Cu7Zn (P2/m) by MACE-MPA-0 (machine-learned potential) => shear modulus (VRH average) 43.58 GPa, Young's modulus (Voigt–Reuss–Hill average) 117.1 GPa
Ge3S2Se (P-3m1) by PBEsol => ΔEf -0.28 eV per atom
FeNi2F9 (P-3m1) by PBE+U => theoretical band gap on the k-point mesh, which may exceed the true gap (0 if below 0.1 eV) 1.98 eV
ordered InP0.2As0.8 (I-4m2) by MACE-MPA-0 (machine-learned potential) => shear modulus (VRH average) 22.08 GPa, Young's modulus (Voigt–Reuss–Hill average) 58.53 GPa, elastic stiffness coefficient c11 91.86 GPa, elastic stiffness coefficient c12 28.37 GPa, elastic stiffness coefficient c13 47.29 GPa, elastic stiffness coefficient c33 72.57 GPa
MoRu3 (Imm2), +1.5% [001] uniaxial strain, lateral dimensions fixed by LAK => near-Fermi-level density of states (DOS, window half-width ≈ 0.2 eV) 0.821 states/eV per atom, average band velocity magnitude at EF 5.044 10⁵ m/s
Sr2TiSnO6 (P4/m) by PW91 => harmonic average of the effective mass of holes over crystal directions 1.112 mₑ
YSc2InN4 (I-4m2), +2.4% biaxial strain in (110), no Poisson relaxation by PBE => ⟨σ∥⟩ (tension positive) 9.206 GPa
rutile niobium(IV) oxide (P42/mnm) by PBE => near-Fermi-level density of states (DOS, window half-width ≈ 0.2 eV) 0.485 states/eV per atom
fluorite-type cobalt disilicide by r2SCAN => near-Fermi-level density of states (DOS, window half-width ≈ 0.2 eV) 0.324 states/eV per atom, average band velocity magnitude at EF 7.835 10⁵ m/s
CrNbS4, isolated sheet by PBE (remark: not the ground state) => magnetic moment 0.46 μ_B/atom
HgPtP (P4/nmm), external pressure of 1.5 GPa by r2SCAN => near-Fermi-level density of states (DOS, window half-width ≈ 0.2 eV) 0.424 states/eV per atom
ordered Ta0.5Nb0.5S2, isolated sheet by HSE06 (remark: doubtful: this k-mesh is coarse for a metal) => WF 6.15 eV